DFT results

r²SCAN+rVV10 gives the reaction [C4H7O2]* + Mo(CO)6 → [C4H7O2]Mo(CO)5* + CO at a full inhibitor layer of butanoic acid (bound by nPrCOOH → C4H7O2* + ½ H2; 5.6 per nm²), less one molecule per cell, on bare TiN(100) (1.78 nm² cell) (remark: an unconfirmed saddle) an interatomic distance between the reacting molybdenum and oxygen atoms at the transition state of 2.79 Å and an interatomic distance between the reacting molybdenum and carbon atoms at the transition state of 3.61 Å.